Calculated properties

With HSE06 on r2SCAN+rVV10 geometries, we obtain for HfO2 (polar orthorhombic Pca2₁) doped with Er on 6.25% of the cation sublattice and charge-balanced by vacancies on 1.56% of O sites ((001) epitaxial film, +2% biaxial strain, alloy modeled by one Hf30Er2O63 SQS) (remark: not checked against measurements; 4f levels left out) a calculated band gap (counting any defect levels) of 5.0 eV.
Calculations on ZrO2 (polar orthorhombic Pca2₁) doped with Gd on 6.25% of the cation sublattice and charge-balanced by vacancies on 1.56% of O sites (in-plane lattice fixed to the polar phase's (001) plane at +1% biaxial strain, most stable orientation of this phase, one Zr30Gd2O63 special quasirandom structure) with PBEsol (remark: not checked against measurements; 4f levels left out) yield a calculated band gap (counting any defect levels) of 3.5 eV.
With G0W0@r2SCAN on r2SCAN+rVV10 geometries, we obtain for wurtzite AlN ((0001) film at +2% biaxial strain) (remark: the same calculation in HSE06 missed its lab check) a calculated band gap of 6.0 eV.
Calculations on the 8-formula-unit anatase TiO2 supercell with 1 Zr substituted for Ti (pseudomorphic (001) layer, equibiaxial strain +2%, crystal symmetry P2) with DD-PBE0 on r2SCAN+rVV10 geometries (remark: not checked against measurements) yield a calculated band gap of 3.5 eV.
Calculations on wurtzite GaN with Ca on 16.7% of the cation sites and Si on 16.7% of the cation sites (stress-free, one quasi-random Ga32Ca8Si8N48 cell) with HSE06 on r2SCAN+rVV10 geometries (remark: this method missed its lab check) yield a calculated band gap (counting any defect levels) of 2.6 eV.
With r2SCAN, we obtain for layered hexagonal (held flat) Al0.75Sc0.25N with Ga on 16.7% of the cation sites (clamped to the wurtzite phase's (0001) plane at -2% biaxial strain, one quasi-random Al28Sc12Ga8N48 cell) (remark: the same calculation in HSE06 missed its lab check) a calculated band gap (counting any defect levels) of 2.4 eV.
Calculations on rutile TiO2 with 2 Ga for Ti and 1 O vacancy in 8 formula units (lowest arrangement found, (001) film at -2% biaxial strain, space group Cm) with DD-PBE0 on r2SCAN+rVV10 geometries (remark: not checked against measurements) yield a calculated band gap of 3.5 eV.
Calculations on Gd,Ga-codoped m-Hf0.5Zr0.5O2 (P21/c), 6.25% Gd and 6.25% Ga per cation site, compensating V_O on 3.12% of O sites (fully relaxed Hf14Zr14Gd2Ga2O62 supercell, one special quasi-random structure) with r2SCAN (remark: not checked against measurements; 4f levels left out) yield a calculated band gap (counting any defect levels) of 4.4 eV.
Calculations on (Ca, H) co-doped rutile TiO2 (1 Ti-site Ca and 2 interstitial H in 8 f.u.) (most stable configuration found, cell and ions fully relaxed, Cm symmetry) with DD-PBE0 on r2SCAN+rVV10 geometries (remark: not checked against measurements) yield a calculated band gap of 3.8 eV.
With HSE06 on r2SCAN+rVV10 geometries, we obtain for wurtzite-structure ZnO with 66.7% of its cation sites occupied by Mg ((0001) film, 0% biaxial strain, one Mg32Zn16O48 SQS, lowest-barrier unconstrained switching path found, 48 f.u.) a calculated band gap (at the transition state) of 4.1 eV.
With HSE06 on r2SCAN+rVV10 geometries, we obtain for wurtzite-structure Al0.67Sc0.33N with 8.33% of its cation sites occupied by Ga (biaxially strained (+3%) (0001) film, single Al28Sc16Ga4N48 SQS, coherent polarization reversal through the layered hexagonal phase) a calculated band gap (at the transition state) of 2.7 eV.
Calculations on zinc- and silicon-codoped wurtzite AlN, with 8.33% and 8.33% of cation sites occupied, respectively (biaxially strained (-3%) (0001) film, single Al40Zn4Si4N48 SQS, coherent polarization reversal through the layered hexagonal phase) with HSE06 on r2SCAN+rVV10 geometries yield a calculated band gap (at the transition state) of 4.4 eV.